Calculated properties

- ordered LiCl0.75Br0.25 (R-3m), neutral Cl on the Br site (Cl_Br), 32-atom supercell, referenced to the pure elements: DFT-PBE formation energy E_f -0.50 eV
- ordered Cd0.5Hg0.5Te(110) (Pmc2_1), d_slab = 11.9 Å: PBEsol+D3(BJ) electron affinity χ 4.19 eV
- Ti3CN2 (I4/mmm): DFT (LDA) (remark: doubtful: it includes the strain energy of another functional's geometry) E_f -1.78 eV atom⁻¹
- Ta6NbSbN8O8 (P1): DFT-r2SCAN excess enthalpy over a mechanical mixture of Cm Ta3NbN4O4 and Cm Ta3SbN4O4 0.938 meV atom⁻¹
- ordered W0.5Mo0.5Si2(110) (Cmme), d_slab = 7.8 Å: DFT-PBE D(E) averaged from about 0.2 eV below to about 0.2 eV above E_F 0.428 states/eV per atom
- SnSi2N4(010) (P2_1/m), d_slab = 7.6 Å: DFT-r2SCAN mean NN distance 1.734 angstrom, film thickness t from the outermost nuclear positions 6.618 angstrom, min. internuclear distance 1.605 angstrom
- galena (PbS) (Fm-3m), (001) surface, 14.7 Å film: revPBE electron affinity χ 3.33 eV [observed: PbS (Fm-3m): electron affinity 4.6 eV (300 K)]
- Si3C (R-3m), S-for-C substitution (S_C), sublattice concentration 1/8: DFT-PBEsol D(E) averaged from about 0.4 eV below to about 0.4 eV above E_F 0.139 states/eV per atom
- CdSn5O6 (Pmm2), N-for-O substitution (N_O) (site 2 of 4), doped with 8.33% nitrogen: RPBE+D3 D(E) averaged from about 0.4 eV below to about 0.4 eV above E_F 0.112 states/eV per atom
- CaSn (Cmcm), (010) surface, 11.3 Å film: DFT (LDA) surface energy per unit area 0.51 J/m2
- AlZr2NbO8 (I-4): SevenNet-l3i5 (machine-learned potential) E_f -3.00 eV atom⁻¹
- CoFe (Pm-3m): DFT-PBE D(E) averaged from about 0.2 eV below to about 0.2 eV above E_F 0.723 states/eV per atom, mean Fermi speed 3.470 10⁵ m/s, spin polarization near the Fermi level -62.65 %, largest atomic spin magnetic moment 2.723 μ_B [observed: ordered moment 3 μB (B2, for Fe, ordered alloy, approximate value, polarised neutron diffraction)]